Calculated properties

formula; system; theory; remark; core-level Cu 2p3/2 binding energy (from the Fermi level, calibrated to one measured line) [eV]; core-level Cu 2p3/2 binding-energy shift (relative to the substrate's own line) [eV]
bare Cu(111); "surface Cu atom (bonded to 9 Cu, and to Cl of the adsorbate; level with the adsorbate-free surface's top heavy atom; one of 6 alike) beside reacted SOCl2 (split into OS (on Cu) and 2 × Cl (on Cu)), coverage 1.14 per nm²"; PBEsol ΔSCF on r2SCAN+rVV10 geometries; other products may be lower; 932.63; -0.18